Calculations on MgCdZn2O4 in R3m with DFT-PBEsol yield a C13 of 87.53 GPa, a C33 of 223.4 GPa, a C44 of 24.39 GPa and a Poisson's ratio (Voigt–Reuss–Hill average) of 0.380.